## copper(I) arsenide (Pmmn, no. 59)
r2SCAN results
reflectivity (450 nm): 58 %
reflectivity (550 nm): 62 %
reflectivity (633 nm): 61 %
reflectivity (650 nm): 60 %

## Pd2ScY2 (P4/mbm, no. 127)
r2SCAN results
reflectivity (450 nm): 42 %
reflectivity (550 nm): 55 %
reflectivity (633 nm): 59 %
reflectivity (650 nm): 60 %

## PdCr4V5 (P4/mmm, no. 123)
r2SCAN results
reflectivity (450 nm): 58 %
reflectivity (550 nm): 54 %
reflectivity (633 nm): 50 %
reflectivity (650 nm): 50 %

## In2Pt3Mg (P2/m, no. 10)
r2SCAN results
reflectivity (450 nm): 50 %
reflectivity (550 nm): 57 %
reflectivity (633 nm): 62 %
reflectivity (650 nm): 63 %

## CoFeTi4 (P4/mmm, no. 123)
r2SCAN results
reflectivity (450 nm): 52 %
reflectivity (550 nm): 56 %
reflectivity (633 nm): 56 %
reflectivity (650 nm): 57 %

## Mn2TeSe2 (Immm)
r2SCAN results
reflectivity (450 nm): 36 %
reflectivity (550 nm): 44 %
reflectivity (633 nm): 39 %
reflectivity (650 nm): 39 %

## Al6Pd5 (Immm, no. 71)
r2SCAN results
reflectivity (450 nm): 32 %
reflectivity (550 nm): 59 %
reflectivity (633 nm): 74 %
reflectivity (650 nm): 75 %

## Hf2InB2 (Cmmm)
r2SCAN results
reflectivity (450 nm): 53 %
reflectivity (550 nm): 51 %
reflectivity (633 nm): 49 %
reflectivity (650 nm): 48 %